Calculated properties

Task: estimate the r²SCAN result for the Σ27 (552)[1-10] symmetric tilt grain boundary in bcc Nb.
Answer: shortest Nb-Nb distance 2.54 Å